DFT results

Br3 I1 Mg4 Se2 (Cm) by rVV10 → calculated band gap E$_{g}$ 2.7 eV
Ni4 P2 Y1 (P4$_{2}$/mnm), (001) surface plane, 3.6 Å film by DFT (r2SCAN) → average nearest-neighbor distance 2.242 Å, extent of the slab's atomic coordinates along the surface normal 1.997 Å, min. internuclear distance 2.153 Å
Ru3Ir2NiAl2, (110) film, about 8 Å thick (on the ordered crystal's own axes), with Ga for the outermost Al by HSE03 → calculated band gap E$_{g}$ 0.0 eV
V2Mo2Al3 (R-3m) by PET-OMAD-S (machine-learned potential) → K$_{0}$ 171 GPa
Mo2 Nb1 S10 W2, neutral vacant S site (next to 2 Mo and 1 Nb) in a sheet, 30-atom cell by HLE17 → electron work function 7.0 eV
Sc1 Te8 Y3 (C2) by PET-MAD-S 1.6 (machine-learned potential) → aggregate shear-wave velocity V$_{S}$ 1.800 km/s, Debye temperature from elastic constants 191.7 K
Al1 N1 (F$\bar{4}$3m), Cr-for-Al substitution, 1 in 27 by PET-OMat-S (machine-learned potential) → ΔE$_{sub}$ 3.2 eV
Ge5 Y2 (Pmmn), (100) surface plane, 7.8 Å film by DFT (r2SCAN) → surface energy σ 0.9 J/m^2
Rh5 V1, (010)-cut slab, about 11 Å thick by hybrid DFT (HSE06) → density of states within about 0.2 eV of the Fermi energy 0.636 states/eV per atom
TaMo3 (C2/m), (100) surface, 4.7 Å film by PET-MAD-S 1.6 (machine-learned potential) → surface energy σ 3.4 J/m^2
In2Si2O7 (C2/m), Hf substituting for In, 1 in 6 by MACE-MPA-0 (machine-learned potential) → ΔE$_{sub}$ -5.5 eV
ordered RuCl2.5Br0.5 (Amm2, No. 38), Se incorporated on the Cl sublattice (Se(Cl)) (site 1 of 3), 1 in 20 by r²SCAN+D3(BJ) → density of states within about 0.4 eV of the Fermi energy 0.670 states/eV per atom